DFT results

With LDA, we obtain for Sr4Rh2Au2CN (space group I4/mmm) (remark: doubtful: it includes the strain energy of another functional's geometry) an energy of mixing from Sr2RhAuN and Sr2RhAuC in the P4/mmm structure of -28.70 meV/atom.